First-principles data

PBE gives Ga₂NP in P4̄m2 a C44 of 80.85 GPa.
PBEsol gives ordered Nb₃In₀.₅Ga₀.₅ in Pm3̄ (on the lattice of Nb6InSn) an average DOS within approximately ±0.2 eV of the Fermi level of 1.527 states/eV per atom.